First-principles data

Within MACE-MPA-0 (machine-learned potential), Mo4ZnC2P (P-6m2) is found to have a volume of 12.6 Å³ per atom. Within PET-OMat-S (machine-learned potential), Zn₃Se₂Te (Pmm2) is found to have a shear modulus (Hill average) of 24.67 GPa, a Young's modulus (Hill average) of 63.61 GPa, a Poisson's ratio (Hill average) of 0.289, a longitudinal speed of sound in a polycrystal of 3.993 km/s, a transverse speed of sound in a polycrystal of 2.174 km/s and an elastic Debye temperature of 245.2 K. magnesium indium selenide (I422) was studied in PBEsol, where its volume equals 25.4 Å³ per atom. TiPd₂ (I4/mmm) (uniaxial strain ε = +3% along [100]) was studied in PET-OMAD-S (machine-learned potential), where its volume equals 14.9 Å³ per atom. Within PBEsol, Zn₄SnSiO₈ (F4̄3m) is found to have a static dielectric constant of 15.4. ScCuAg (I4mm) was studied in PET-OMat-S (machine-learned potential) (remark: without LO-TO splitting), where its highest zone-center phonon frequency equals 230 cm⁻¹. tetragonal barium peroxide was studied in AM05, where its theoretical smallest direct gap equals 2.074 eV. K2BaSrSb2 (P-4m2) was studied in PBEsol (remark: without LO-TO splitting), where its highest zone-center phonon frequency equals 138 cm⁻¹. BaNiRhP₂ (I4̄m2) was studied in LDA, where its density of states within about 0.2 eV of the Fermi level equals 0.843 states/eV per atom. quaternary Heusler MnCoNiSn (F-43m) was studied in PET-OMat-S (machine-learned potential) (remark: without LO-TO splitting), where its highest zone-center phonon frequency equals 225 cm⁻¹. TiNb₂Mn₃ (P4/mmm) was studied in PBEsol, where its formation energy equals -0.22 eV per atom. Cd₂GeTe₄ (I4̄) was studied in SevenNet-l3i5 (machine-learned potential), where its formation energy equals -0.29 eV per atom. Within B1WC, BaSb₂B₂O₇ (R32) is found to have a theoretical smallest direct gap of 4.075 eV. Within PBEsol, BaTa₂F₆ (P3̄1m) (remark: doubtful) is found to have a hole mass (harmonic mean over directions) of 0.296 m_e. Sn₂TiSe₄Te₂ (C2/m) (external pressure of 3 GPa) was studied in HISS, where its density of states within about 0.2 eV of the Fermi level equals 0.254 states/eV per atom. Within PBEsol, In₂Al₃PAs₄ (I4̄m2) is found to have a mean electron effective mass of 0.08 electron masses. Within WC, RhAg₂Ga (P4/mmm) is found to have a theoretical band gap of 0.00 eV. Ru₂B (Pnnm) was studied in PET-MAD-S 1.6 (machine-learned potential), where its formation energy equals 0.01 eV per atom. Within r2SCAN, CdAl₂Te₄ (I422) is found to have a formation energy of -0.37 eV per atom. Within PBEsol, YSi2TaO8 (I-4) is found to have an elastic Debye temperature of 627.2 K. Within GFN1-xTB (tight binding), WC-type ZrSe (P-6m2) is found to have a density of states within about 0.2 eV of the Fermi level of 2.110 states/eV per atom and a mean Fermi velocity of 0.561 10⁵ m/s. CrCo₂ (Immm) was studied in r2SCAN (remark: doubtful), where its shear modulus (Hill average) equals 89.58 GPa, its Young's modulus (Hill average) equals 211.6 GPa, its highest zone-centre vibration of the computed cell equals 281.9 cm⁻¹, its Poisson's ratio (Hill average) equals 0.181, its longitudinal speed of sound in a polycrystal equals 5.204 km/s and its transverse speed of sound in a polycrystal equals 3.248 km/s. HgZnSe₂ (I4̄2d) was studied in PET-OMAD-S (machine-learned potential), where its elastic constant C44 equals 29.35 GPa, its highest zone-centre vibration of the computed cell equals 217.6 cm⁻¹, its Poisson's ratio (Hill average) equals 0.337, its longitudinal speed of sound in a polycrystal equals 3.470 km/s, its transverse speed of sound in a polycrystal equals 1.722 km/s and its elastic Debye temperature equals 196.0 K. NbO-type tungsten mononitride (biaxial ε∥ = -1%, (001) plane) was studied in rev-vdW-DF2, where its theoretical band gap equals 0.00 eV. Within PBEsol, Hg₅S₂SeTe₂ (C2/m) (remark: without LO-TO splitting) is found to have a highest zone-center phonon frequency of 205 cm⁻¹. Within rVV10, Mo₃ZrSe₈ (P3̄m1) (same cell size and shape as Hf₃ZrSe₈) is found to have a net magnetic moment of 0.02 μB per atom. MgZn₂S₃ (I4̄m2) ([001], [110] shear strain component = +2.25%) was studied in evGW0@r2SCAN, where its theoretical smallest direct gap equals 4.119 eV. BaCaAg₂Sn₂ (Imm2) (biaxial ε∥ = -2.25%, (100) plane) was studied in MACE-MPA-0 (machine-learned potential), where its lowest optical phonon at the zone centre (negative if imaginary) equals 41.89 cm⁻¹. Ag3As11 (Cm) (+2% biaxial strain in the (001) plane, other dimensions held) was studied in HSE06, where its mean distance to the nearest neighbour equals 2.485 Å, its shortest distance from Ag to its first shell of neighbours equals 2.643 Å and its longest distance from Ag to its first shell of neighbours equals 2.818 Å. BaSrPd2Ge6 (Amm2) was studied in PBEsol, where its mean distance from Sr to its 17 nearest neighbours equals 3.422 Å. Within PET-OMat-S+D3(BJ) (machine-learned potential), Zn₈S₃Se₅ (R3m) is found to have a formation energy of -0.73 eV per atom. Within r2SCAN, Heusler TiNi₂In is found to have a lowest optical phonon at the zone centre (negative if imaginary) of 119.8 cm⁻¹.